PBE0-D3(BJ)//ωB97X-D3(BJ) predicts that the gas-phase bond fission of SiF2(NiPr2) yielding SiF(NiPr2) + F (remark: not checked against measurements) has a 0 K bond dissociation energy of 4.51 eV. r2SCAN-D4//ωB97X-D3(BJ) predicts that the gas-phase bond fission of TaCl3(OH) yielding TaCl2(OH) + Cl (remark: not checked against measurements; a ground state's spin is unsure) has a 0 K bond dissociation energy of 4.41 eV. PBE0-D3(BJ)//ωB97X-D3(BJ) gives the gas-phase dissociation HfCpMe → HfCp + CH3 (remark: not checked against measurements) a 0 K bond dissociation energy of 3.07 eV. ωB97M-V//ωB97X-D3(BJ) gives the gas-phase dissociation NiCp → Ni + Cp (remark: not checked against measurements) a 0 K bond dissociation energy of 2.93 eV. CCSD(T)//ωB97X-D3(BJ) gives the gas-phase bond fission of SiBr3I yielding SiBr3 + I (remark: not checked against measurements) a 0 K bond dissociation energy of 2.92 eV. CCSD(T)//ωB97X-D3(BJ) gives the gas-phase dissociation BMe2(NEtMe) → BMe(NEtMe) + CH3 (remark: not checked against measurements) a 0 K bond dissociation energy of 4.33 eV. ωB97M-V//ωB97X-D3(BJ) gives the gas-phase dissociation GeH3F → GeH2F + H (remark: not checked against measurements) a 0 K bond dissociation energy of 3.53 eV. B2GP-PLYP-D3(BJ)//ωB97X-D3(BJ) predicts that the gas-phase bond fission of CClBrI yielding CClI + Br (remark: not checked against measurements) has a 0 K bond dissociation energy of 2.42 eV. ωB97M-V//ωB97X-D3(BJ) gives the gas-phase bond fission of GaF2I yielding GaF2 + I (remark: not checked against measurements) a 0 K bond dissociation energy of 2.83 eV. B2GP-PLYP-D3(BJ)//ωB97X-D3(BJ) gives the gas-phase bond fission of SnH3(OH) yielding SnH2(OH) + H (remark: not checked against measurements) a 0 K bond dissociation energy of 3.07 eV. r2SCAN-D4//ωB97X-D3(BJ) gives the gas-phase dissociation AsH2(iPr) → AsH(iPr) + H (remark: not checked against measurements) a 0 K bond dissociation energy of 3.02 eV. r2SCAN-D4//ωB97X-D3(BJ) gives the gas-phase dissociation TiMe → Ti + CH3 (remark: not checked against measurements; a ground state's spin is unsure) a 0 K bond dissociation energy of 2.78 eV.